DFT (r2SCAN) predicts that cubic quadruple perovskite Mn₇SrO₁₂ has a density of states within about 0.4 eV of the Fermi level of 0.150 states/eV per atom and a largest spin moment on one atom of 3.855 μB.
HSE03 gives Y5Ti3N8 in I4/mmm (C2/m order with 58% unlike pairs) a density of states within about 0.4 eV of the Fermi level of 0.231 states/eV per atom.
DFT (PBEsol) predicts that In₂Co in Fddd (-0.75% uniaxial strain parallel to [001]) has a density of states within about 0.4 eV of the Fermi level of 0.938 states/eV per atom, an energy relative to the unstrained cell of 0.504 meV/atom and a uniaxial stress, positive in tension of -1.242 GPa.
DFT (PBEsol) predicts that CuFe₃ in Fm-3m has a density of states within about 0.4 eV of the Fermi level of 0.983 states/eV per atom, a spin polarisation near the Fermi level of -35.14 % and a largest spin moment on one atom of 2.508 μB.
WC gives Ag₇LuO₁₂ in Im-3 a density of states within about 0.4 eV of the Fermi level of 0.376 states/eV per atom.
HISS gives AlPt₁₂Fe₃ in P4/mmm (ε_biax = +2.25% in the (001) plane) a density of states within about 0.4 eV of the Fermi level of 0.303 states/eV per atom, a spin polarisation near the Fermi level of -18.54 % and a largest spin moment on one atom of 4.003 μB.
MS-PBEl gives W18O49 in P2/m (+1.5% biaxial strain in the (001) plane, other dimensions held) a density of states within about 0.4 eV of the Fermi level of 0.190 states/eV per atom.
AM05 gives RuMnCaGe₂ in I-4m2 (magnetic ordering: 120° spiral) a density of states within about 0.4 eV of the Fermi level of 0.683 states/eV per atom, a largest spin moment on one atom of 2.614 μB and an energy relative to the parallel start of 151.6 meV per Mn atom.